Simulation summary

1. bare amorphous HfO2, reaction Hf(acac)* + Hacac(g) → Hf(acac)2* + H* (on O) at a top Hf atom (originally bonded to 5 O), 1.19 nm² cell: HSE06-D3(BJ)//r2SCAN+rVV10 (remark: not checked against measurements; a state may be metastable; crowded by its periodic images; one patch of a glass that a learned potential made) reaction energy of the ligand's uptake -1.61 eV
2. bare (0001) surface of α-Al₂O₃, reaction AlCl3(CO)* + CO(g) → AlCl3(CO)2* at a top Al atom (originally bonded to 3 O), A = 1.37 nm² per surface cell: HSE06-D3(BJ)//r2SCAN+rVV10 (remark: not checked against measurements; a state may be metastable; the last uptake includes an O atom's return to its site) reaction energy of the ligand's uptake -0.02 eV
3. β-ZrF4(100) with one added ZrF4 unit, reaction Zr* + F* + HCl(g) → ZrCl* + HF(g) at the added Zr atom (originally bonded to 6 F), 1.54 nm² cell: r2SCAN+rVV10 (remark: not checked against measurements) reaction energy of the ligand's uptake 0.27 eV
4. amorphous SiO₂ surface with an F coverage of 4.1 nm⁻², reaction Si* + F* + C2H6(g) → Si(C2H5)* + HF(g) at a top Si atom (originally bonded to 3 O and 1 F), A = 1.45 nm² per surface cell: r2SCAN+rVV10 (remark: not checked against measurements; one patch of a glass that a learned potential made) reaction energy of the ligand's uptake 1.48 eV
5. β-ZrF4(100) with one added ZrF4 unit, reaction Zr(PMe3)* + PMe3(g) → Zr(PMe3)2* at the added Zr atom (originally bonded to 6 F), 1.54 nm² cell: HSE06-D3(BJ)//r2SCAN+rVV10 (remark: not checked against measurements; a state may be metastable) reaction energy of the ligand's uptake -1.24 eV
6. fluorine-terminated m-ZrO₂(1̄11) with a F surface density of 18.0 nm⁻², reaction Zr(C2H5)2* + F* + C2H6(g) → Zr(C2H5)3* + HF(g) at a top Zr atom (originally bonded to already come out onto the surface, 6.4 Å from its site, and has 6 F), for a reconstructed variant of the surface, lateral cell area 1.33 nm²: r2SCAN+rVV10 (remark: not checked against measurements; includes a rearrangement of the surface; the surface has many rebuilt forms, and lower ones may exist; the surface is metastable, as it has a lower form) reaction energy of the ligand's uptake 2.90 eV
7. HfF₄(100), reaction Hf* + F* + HI(g) → HfI* + HF(g) at a top Hf atom (originally bonded to 6 F), A = 1.52 nm² per surface cell: ωB97M-V//r2SCAN+rVV10 (remark: not checked against measurements) reaction energy of the ligand's uptake 0.38 eV
8. fluorinated wurtzite ZnO(10-10), with 11.9 F per nm², reaction Zn* + F* + HI(g) → ZnI* + HF(g) at a top Zn atom (originally bonded to 4 F and 1 O), 1.34 nm² cell: r2SCAN+rVV10 (remark: not checked against measurements; the surface is metastable, as it has a lower form) reaction energy of the ligand's uptake -0.89 eV
9. ScF3(100) at its sixfold site, reaction Sc(acac)* + F* + Hacac(g) → Sc(acac)2* + HF(g) at a top Sc atom (originally bonded to 6 F), 1.62 nm² cell: HSE06-D3(BJ)//r2SCAN+rVV10 (remark: not checked against measurements; a state may be metastable; crowded by its periodic images) reaction energy of the ligand's uptake 0.14 eV
10. YF₃(010), reaction Y(NMe2)2* + F* + HNMe2(g) → Y(NMe2)3* + HF(g) at a top Y atom (originally bonded to 8 F), A = 1.66 nm² per surface cell: HSE06-D3(BJ)//r2SCAN+rVV10 (remark: not checked against measurements; a state may be metastable) reaction energy of the ligand's uptake 3.31 eV
11. (011̄2) surface of GaF₃ with one extra GaF₃ unit, reaction Ga(acac)2* + F* + Sn(acac)2(g) → Ga(acac)3* + SnF(acac)(g) at the added Ga atom (originally bonded to 6 F), A = 2.01 nm² per surface cell: HSE06-D3(BJ)//r2SCAN+rVV10 (remark: not checked against measurements; a state may be metastable; crowded by its periodic images) reaction energy of the ligand's uptake 0.43 eV
12. five-coordinate site of α-AlF₃(011̄2), reaction Al(NH2)* + F* + NH3(g) → Al(NH2)2* + HF(g) at a top Al atom (originally bonded to 5 F), A = 1.92 nm² per surface cell: rev-vdW-DF2//r2SCAN+rVV10 (remark: not checked against measurements) reaction energy of the ligand's uptake 0.91 eV
13. F-covered bixbyite In₂O₃(111) with 3.4 F atoms per nm², reaction In(Me2amd)2* + F* + H(Me2amd)(g) → In(Me2amd)3* + HF(g) (Me2amd = N,N'-dimethylacetamidinate) at a top In atom (originally bonded to 3 O and 3 F), A = 1.78 nm² per surface cell: HSE06-D3(BJ)//r2SCAN+rVV10 (remark: not checked against measurements; a state may be metastable) reaction energy of the ligand's uptake 1.71 eV
14. LaF3(0001), reaction LaBr2* + F* + HBr(g) → LaBr3* + HF(g) at a top La atom (originally bonded to 9 F), 1.33 nm² cell: HSE06-D3(BJ)//r2SCAN+rVV10 (remark: not checked against measurements) reaction energy of the ligand's uptake -0.38 eV